Relaxed structures from a DFT study of Bi on P's site at the P core of the 30° Shockley partial in InP (F-43m)

They can include metastable forms and reference structures, such as a clean host or a free molecule. Learned potentials proposed many of the starting structures, and made any amorphous part.

The defect in the dipole's cell (BiIn288P287, charge -2), relaxed in r2SCAN:
576
Lattice="22.3452 -20.4671 0.9988 21.172 20.4671 -0.9253 0 0 16.707" pbc="T T T"
P 13.004 9.786 -0.4
In 27.555 7.22 -0.255
P 27.518 9.772 -0.255
In 15.432 10.628 -0.27
In 29.915 10.643 -0.338
P 17.904 6.387 -0.227
P 25.149 6.374 -0.195
In 20.32 7.228 -0.191
P 20.288 9.782 -0.204
In 22.701 10.627 -0.199
P 15.461 13.19 -0.245
P 22.697 13.18 -0.155
In 17.886 14.04 -0.167
In 25.107 14.028 -0.188
In 25.226 3.821 -0.135
P 17.95 16.597 -0.072
P 25.12 16.576 -0.099
In 20.373 17.467 -0.047
P 13.526 -0.492 0.102
In 27.99 -2.98 0.236
In 13.547 -3.047 0.261
P 30.526 -7.222 0.397
In 11.187 -6.593 0.45
P 32.971 -3.737 0.37
In 32.946 -6.317 0.486
P 11.236 -4.088 0.452
P 8.741 -7.289 0.627
In 6.35 -3.046 0.751
In 35.412 -2.925 0.852
P 6.401 -0.505 0.96
In 4.081 0.443 1.032
P 42.917 -0.441 1.108
In 40.537 0.428 1.172
P 4.35 2.996 1.244
In 6.774 3.862 1.218
P 35.612 -0.393 1.283
P 6.907 6.418 1.423
In 35.921 3.886 1.522
P 10.016 -0.708 1.636
P 35.968 6.435 1.56
In 9.364 7.196 1.628
P 11.966 2.919 1.723
P 33.516 3.125 1.692
In 31.147 7.282 1.703
P 31.135 9.821 1.73
In 11.793 10.676 1.667
In 14.362 3.816 1.833
P 14.261 6.383 1.77
P 28.763 6.382 1.829
P 16.66 9.791 1.827
In 26.322 10.632 1.841
In 28.826 3.824 1.89
P 21.536 6.382 1.904
In 16.68 7.231 1.853
In 23.946 7.228 1.894
P 23.912 9.781 1.886
In 19.079 10.635 1.884
P 19.089 13.192 1.924
P 26.317 13.182 1.882
In 21.505 14.045 1.942
P 31.257 -0.454 1.979
P 19.207 2.981 1.95
P 26.429 2.968 1.959
In 21.612 3.828 1.967
P 21.55 16.601 2.036
In 23.964 17.47 2.01
P 17.007 -0.433 2.128
P 24.174 -0.44 2.11
In 12.264 0.386 2.127
In 19.385 0.43 2.108
In 26.573 0.415 2.073
P 19.513 -17.479 2.306
In 21.923 -16.616 2.267
P 21.999 -14.057 2.343
In 21.99 -6.39 2.338
P 21.926 -3.835 2.258
In 17.116 -2.986 2.27
In 24.337 -2.991 2.27
In 33.501 0.66 2.335
In 17.198 -13.191 2.399
In 24.419 -13.21 2.355
P 17.199 -10.637 2.422
P 24.441 -10.648 2.379
In 19.607 -9.791 2.375
In 26.864 -9.807 2.438
P 19.581 -7.236 2.351
P 26.852 -7.245 2.393
In 14.765 -6.419 2.417
P 14.738 -3.87 2.357
P 29.227 -3.838 2.358
In 31.647 -2.951 2.396
In 12.39 -9.861 2.54
In 29.274 -6.396 2.466
In 10.013 -3.162 2.475
P 31.726 -10.686 2.57
P 12.388 -7.33 2.55
P 34.159 -7.214 2.602
In 7.549 -6.417 2.732
In 36.595 -6.397 2.831
P 7.568 -3.875 2.811
P 36.65 -3.837 2.924
In 39.098 -3.008 3.025
In 7.842 0.09 3.015
P 2.909 -0.438 3.103
P 39.354 -0.459 3.248
In 0.542 0.439 3.162
In 36.967 0.373 3.357
Bi 8.216 2.872 3.457
P 37.088 2.957 3.575
P 10.637 6.373 3.743
In 34.775 7.272 3.668
In 10.879 3.809 3.84
In 32.378 3.988 3.808
P 32.346 6.514 3.797
In 13.042 7.262 3.841
P 13.026 9.827 3.776
In 29.928 10.658 3.83
In 27.559 7.237 3.919
P 27.527 9.788 3.921
In 15.45 10.658 3.907
P 15.461 13.218 3.933
P 15.572 2.982 3.975
P 30.035 2.967 3.966
In 17.981 3.829 4.026
In 25.221 3.824 4.04
P 17.906 6.386 3.954
P 25.156 6.379 3.982
In 20.32 7.228 3.989
P 20.291 9.783 3.973
In 22.705 10.63 3.979
P 22.706 13.183 4.019
In 25.117 14.034 3.983
In 17.887 14.051 4.016
In 30.118 0.388 4.108
P 22.821 2.973 4.066
P 17.94 16.607 4.12
P 25.146 16.58 4.069
In 20.363 17.47 4.137
P 27.729 -0.451 4.199
P 20.578 -0.431 4.21
In 15.76 0.429 4.179
In 22.971 0.42 4.191
In 20.713 -2.984 4.341
P 13.39 -0.45 4.255
P 23.117 -17.471 4.35
In 18.306 -16.626 4.403
In 25.552 -16.616 4.374
P 25.625 -14.055 4.449
In 20.794 -13.207 4.438
P 23.205 -7.241 4.435
In 18.371 -6.388 4.441
P 18.315 -3.834 4.37
P 25.56 -3.843 4.379
In 13.5 -3.005 4.419
In 27.979 -2.994 4.422
P 18.385 -14.063 4.476
In 28.061 -13.236 4.537
P 28.092 -10.661 4.534
P 20.81 -10.646 4.463
In 15.997 -9.792 4.522
In 23.225 -9.8 4.464
P 15.972 -7.243 4.509
In 25.623 -6.399 4.468
P 32.984 -3.73 4.545
P 13.6 -10.655 4.625
In 30.518 -9.802 4.641
P 30.529 -7.225 4.573
In 11.164 -6.448 4.618
P 11.142 -3.917 4.609
In 32.949 -6.314 4.663
P 8.75 -7.269 4.798
In 6.377 -3.011 4.954
In 35.45 -2.971 5.025
In 33.587 0.653 5.133
P 6.529 -0.487 5.15
In 4.185 0.414 5.169
P 42.865 -0.438 5.311
In 40.48 0.427 5.382
P 35.829 -0.473 5.49
P 4.377 2.979 5.477
In 6.809 3.817 5.72
In 35.946 3.896 5.68
P 6.925 6.388 5.652
P 35.977 6.442 5.742
P 9.807 -0.582 5.825
In 9.373 7.194 5.81
In 11.794 10.676 5.847
P 33.56 3.103 5.865
P 14.265 6.39 5.949
In 31.142 7.305 5.903
P 31.132 9.843 5.913
P 11.976 2.918 5.997
In 28.815 3.835 6.032
P 28.761 6.392 6.003
In 16.681 7.236 6.032
P 16.663 9.796 6.002
In 26.322 10.634 6.02
P 19.203 2.981 6.134
P 26.421 2.972 6.133
In 14.357 3.823 6.066
In 21.609 3.825 6.148
P 21.537 6.381 6.083
In 23.946 7.228 6.071
P 23.913 9.782 6.063
In 19.083 10.636 6.061
P 19.098 13.192 6.098
P 26.317 13.183 6.058
In 21.514 14.048 6.115
P 31.464 -0.383 6.183
P 21.564 16.603 6.206
In 23.98 17.474 6.176
P 16.962 -0.425 6.289
P 24.147 -0.443 6.302
In 12.075 0.343 6.321
In 19.352 0.428 6.278
In 26.536 0.418 6.273
In 21.911 -16.617 6.442
P 21.921 -3.836 6.444
In 17.086 -2.978 6.443
P 19.499 -17.48 6.481
P 21.998 -14.057 6.52
In 24.417 -13.205 6.538
P 19.578 -7.233 6.535
In 21.988 -6.391 6.519
P 14.698 -3.837 6.523
P 29.255 -3.816 6.532
In 24.332 -2.992 6.452
In 17.205 -13.184 6.576
P 17.201 -10.632 6.607
P 24.445 -10.643 6.554
In 19.608 -9.788 6.556
In 26.869 -9.8 6.608
P 26.864 -7.237 6.565
In 14.749 -6.387 6.592
In 29.288 -6.38 6.641
In 31.677 -2.907 6.572
P 31.729 -10.688 6.746
In 12.377 -9.81 6.712
P 12.362 -7.27 6.707
In 9.937 -2.943 6.695
P 34.158 -7.214 6.781
In 7.551 -6.418 6.907
In 36.593 -6.4 7.023
P 7.568 -3.89 7
P 36.641 -3.843 7.133
In 39.081 -2.993 7.216
P 2.947 -0.434 7.239
In 7.98 0.314 7.314
In 0.576 0.435 7.317
P 39.298 -0.441 7.473
In 36.91 0.452 7.611
P 8.144 2.899 7.716
P 37.091 3.007 7.764
In 34.762 7.284 7.841
P 10.593 6.326 7.923
In 10.59 3.736 7.972
In 32.362 3.906 7.954
P 32.354 6.458 7.961
In 13.009 7.219 8.015
P 13.01 9.796 7.954
In 29.921 10.669 8.011
P 29.998 3.001 8.13
P 17.906 6.389 8.133
In 27.557 7.231 8.1
P 27.526 9.785 8.1
In 15.437 10.635 8.083
P 15.466 13.197 8.111
In 30.174 0.454 8.211
P 15.583 2.98 8.175
P 22.819 2.971 8.248
In 17.983 3.832 8.213
In 25.223 3.824 8.221
P 25.151 6.379 8.161
In 20.32 7.231 8.167
P 20.294 9.788 8.152
In 22.708 10.638 8.155
P 22.713 13.193 8.196
In 17.891 14.043 8.189
In 25.125 14.053 8.156
P 25.16 16.603 8.245
P 27.782 -0.435 8.343
P 17.958 16.6 8.285
In 20.383 17.466 8.311
P 13.352 -0.431 8.43
P 20.538 -0.431 8.392
In 15.726 0.423 8.356
In 22.938 0.418 8.377
P 23.096 -17.473 8.53
In 25.518 -16.617 8.549
P 18.288 -3.827 8.546
In 20.692 -2.983 8.518
In 18.321 -16.618 8.587
P 25.627 -14.053 8.625
In 20.799 -13.205 8.616
P 20.818 -10.645 8.638
In 23.231 -9.797 8.64
P 23.213 -7.239 8.609
In 18.356 -6.381 8.618
In 25.631 -6.394 8.639
P 25.574 -3.837 8.551
In 13.47 -2.977 8.603
In 27.993 -2.979 8.589
P 18.391 -14.057 8.654
In 28.057 -13.201 8.716
P 28.086 -10.636 8.714
In 15.984 -9.782 8.697
P 15.951 -7.229 8.685
P 32.971 -3.739 8.725
P 13.58 -10.631 8.798
In 30.519 -9.801 8.815
P 30.528 -7.225 8.75
In 11.148 -6.405 8.79
In 32.947 -6.319 8.842
P 11.107 -3.877 8.771
P 8.747 -7.263 8.977
In 6.391 -2.971 9.099
In 35.412 -2.927 9.208
P 6.513 -0.422 9.291
In 4.155 0.44 9.329
P 42.93 -0.444 9.485
In 40.547 0.425 9.54
P 35.611 -0.396 9.64
P 4.414 2.994 9.618
In 6.882 3.796 9.736
P 6.925 6.375 9.803
In 35.92 3.885 9.873
P 35.97 6.434 9.909
P 33.516 3.127 10.043
In 9.361 7.198 9.982
In 11.794 10.67 10.023
P 9.794 -0.562 10.125
P 11.887 2.922 10.111
P 14.247 6.381 10.125
In 31.151 7.296 10.055
P 31.135 9.838 10.08
In 14.286 3.814 10.213
In 28.829 3.831 10.242
P 28.768 6.39 10.181
In 16.668 7.226 10.208
In 23.941 7.227 10.249
P 16.657 9.787 10.181
P 23.91 9.781 10.241
In 19.077 10.635 10.238
In 26.318 10.634 10.194
P 26.309 13.184 10.234
P 31.259 -0.454 10.332
P 19.195 2.975 10.318
P 26.433 2.971 10.311
In 21.602 3.821 10.327
P 21.531 6.377 10.261
P 19.097 13.194 10.278
In 21.515 14.05 10.293
In 26.575 0.417 10.424
P 21.575 16.606 10.39
In 23.995 17.478 10.354
P 16.902 -0.423 10.492
P 24.177 -0.44 10.459
In 12.062 0.369 10.508
In 19.307 0.42 10.465
In 21.912 -16.618 10.627
P 21.927 -3.836 10.608
In 17.063 -2.975 10.627
In 24.337 -2.99 10.62
P 19.507 -17.482 10.663
P 21.999 -14.058 10.699
In 17.199 -13.189 10.749
In 24.418 -13.207 10.713
P 24.441 -10.646 10.734
In 19.608 -9.79 10.725
P 19.582 -7.236 10.699
P 26.852 -7.238 10.744
In 21.991 -6.39 10.688
P 14.666 -3.823 10.711
P 29.229 -3.838 10.711
In 31.648 -2.951 10.749
In 33.501 0.662 10.688
P 17.202 -10.636 10.77
In 26.861 -9.796 10.789
In 14.734 -6.375 10.774
In 29.276 -6.395 10.818
P 31.726 -10.686 10.925
In 12.365 -9.771 10.891
P 12.331 -7.219 10.899
In 9.915 -2.946 10.87
P 34.16 -7.218 10.958
In 7.538 -6.418 11.075
In 36.595 -6.4 11.187
P 7.551 -3.885 11.157
P 36.652 -3.84 11.279
In 39.1 -3.011 11.38
P 3.001 -0.429 11.446
In 7.876 0.395 11.398
In 0.608 0.43 11.517
P 39.354 -0.463 11.607
In 36.968 0.37 11.713
P 8.115 2.941 11.822
P 37.084 2.954 11.926
In 34.772 7.282 12.004
In 10.574 3.72 12.128
P 10.582 6.314 12.1
P 32.346 6.517 12.147
P 13.006 9.787 12.132
In 32.379 3.991 12.159
In 12.997 7.209 12.194
In 29.93 10.659 12.183
P 15.53 2.967 12.331
P 30.037 2.969 12.317
P 17.891 6.374 12.308
P 25.157 6.379 12.334
In 20.309 7.222 12.343
In 27.56 7.239 12.271
P 20.288 9.78 12.327
P 27.528 9.791 12.273
In 15.431 10.635 12.259
In 22.703 10.634 12.332
P 15.456 13.2 12.287
In 25.127 14.052 12.337
P 22.826 2.969 12.417
In 17.949 3.815 12.384
In 25.224 3.823 12.392
P 22.714 13.191 12.373
In 17.883 14.042 12.368
P 25.174 16.609 12.429
P 27.733 -0.451 12.548
P 20.569 -0.438 12.537
In 22.963 0.416 12.532
In 30.121 0.39 12.459
P 17.944 16.6 12.473
In 20.37 17.466 12.485
In 15.648 0.414 12.571
P 23.124 -17.474 12.7
In 25.553 -16.622 12.704
P 18.305 -3.838 12.702
P 25.562 -3.839 12.728
In 20.705 -2.989 12.684
P 13.229 -0.432 12.69
In 18.299 -16.628 12.756
P 18.384 -14.065 12.826
P 25.628 -14.057 12.8
In 20.792 -13.206 12.789
P 20.81 -10.646 12.813
In 23.223 -9.797 12.815
P 15.966 -7.24 12.84
P 23.206 -7.24 12.785
In 18.368 -6.39 12.785
In 25.622 -6.393 12.818
In 13.456 -2.978 12.806
In 27.981 -2.992 12.773
In 28.058 -13.213 12.873
P 13.595 -10.642 12.942
P 28.087 -10.644 12.882
In 15.996 -9.789 12.864
P 30.529 -7.223 12.927
P 32.983 -3.731 12.899
In 30.517 -9.799 12.992
In 11.118 -6.357 13
In 32.949 -6.315 13.017
P 11.052 -3.79 13.016
P 8.738 -7.266 13.148
In 6.421 -3.007 13.28
In 35.449 -2.972 13.378
P 6.652 -0.45 13.485
In 4.247 0.429 13.535
In 33.584 0.655 13.485
P 42.887 -0.441 13.65
In 40.496 0.426 13.729
P 35.825 -0.474 13.843
P 4.422 2.99 13.792
In 6.867 3.83 13.854
In 35.945 3.895 14.028
P 6.919 6.396 13.973
P 35.976 6.442 14.078
P 33.559 3.104 14.217
In 9.358 7.202 14.155
In 11.792 10.67 14.199
P 11.834 2.879 14.305
P 14.23 6.353 14.305
In 31.142 7.298 14.255
P 31.131 9.836 14.265
In 14.265 3.781 14.392
In 28.817 3.832 14.384
P 21.534 6.376 14.433
P 28.76 6.389 14.354
In 16.655 7.21 14.383
In 23.944 7.222 14.421
P 16.648 9.774 14.355
P 23.906 9.776 14.416
In 19.07 10.624 14.413
In 26.315 10.622 14.371
P 26.3 13.171 14.417
P 31.463 -0.382 14.536
P 19.209 2.973 14.473
P 26.423 2.97 14.485
In 21.613 3.822 14.495
P 19.092 13.183 14.451
In 21.509 14.044 14.467
In 23.979 17.475 14.529
P 16.98 -0.441 14.609
P 24.15 -0.445 14.642
In 19.366 0.421 14.61
In 26.538 0.416 14.62
P 21.564 16.601 14.559
P 19.497 -17.48 14.831
In 21.906 -16.617 14.784
P 21.923 -3.838 14.786
In 17.098 -2.992 14.786
In 24.333 -2.994 14.801
P 21.995 -14.056 14.871
In 17.204 -13.187 14.924
In 24.413 -13.201 14.882
P 17.202 -10.635 14.947
P 24.441 -10.639 14.906
In 19.608 -9.79 14.904
P 19.58 -7.236 14.877
P 26.86 -7.225 14.916
In 14.757 -6.413 14.936
In 21.989 -6.392 14.868
P 14.713 -3.864 14.854
P 29.255 -3.814 14.885
In 31.677 -2.906 14.925
In 12.097 0.371 14.881
In 12.381 -9.837 15.038
In 26.861 -9.786 14.953
P 12.368 -7.298 15.017
In 29.287 -6.377 14.994
P 31.725 -10.685 15.101
P 34.157 -7.219 15.134
In 9.933 -3.124 15.24
In 7.537 -6.462 15.26
In 36.592 -6.404 15.374
P 7.53 -3.927 15.357
P 36.64 -3.846 15.484
In 39.079 -2.994 15.563
P 2.976 -0.431 15.588
In 0.591 0.432 15.657
In 7.67 0.42 15.686
P 39.296 -0.441 15.813
P 8.085 2.956 15.933
In 36.908 0.456 15.958
P 9.941 -0.666 16.097
P 37.09 3.011 16.115
In 34.766 7.262 16.184
In 10.563 3.73 16.336
In 32.361 3.9 16.309
P 10.577 6.316 16.273
P 32.353 6.451 16.314
In 13 7.207 16.375
P 15.592 2.969 16.478
P 29.996 2.998 16.484
In 17.993 3.833 16.544
In 30.171 0.451 16.565
P 22.824 2.97 16.596
P 20.562 -0.434 16.724
P 27.778 -0.436 16.696
In 15.86 0.428 16.712
In 22.956 0.416 16.721
P 23.099 -17.474 16.863
In 18.321 -16.616 16.939
In 25.517 -16.615 16.86
P 18.308 -3.839 16.885
P 25.571 -3.837 16.905
In 20.707 -2.986 16.864
P 18.388 -14.055 17.006
P 25.623 -14.052 16.967
In 20.797 -13.204 16.967
In 28.046 -13.184 17.039
P 20.814 -10.644 16.992
In 15.989 -9.802 17.044
In 23.229 -9.797 16.994
P 15.966 -7.251 17.024
P 23.21 -7.238 16.963
In 18.367 -6.393 16.965
In 25.629 -6.394 16.996
P 13.587 -10.658 17.127
P 28.081 -10.623 17.052
In 30.517 -9.798 17.169
